| Formula | Symmetry | Method | Remark | Alloy formation enthalpy from the P$\bar{4}$m2 parent compounds Nb$_{5}$MoSn$_{2}$ and Nb$_{5}$WSn$_{2}$ [meV atom⁻¹] |
|---|---|---|---|---|
| Nb10MoWSn4 | I-42m | BEEF-vdW | doubtful: it includes the strain energy of another functional's geometry | -0.192 |